DFT results

Task: estimate the ωB97M-V/SMD//B3LYP-D4 with 12 explicit outer waters result for the aqueous equilibrium [GeCl4(H2O)] + Cl⁻ ⇌ [GeCl5(H2O)]⁻ (remark: this method missed its lab check; the method's mean absolute error on like measurements is 1.8 log units; a species often fell apart among outer waters).
Answer: decadic logarithm of the complexation constant at 25 °C 0.4 and standard molar Gibbs energy of reaction at 25 °C -2.5 kJ mol⁻¹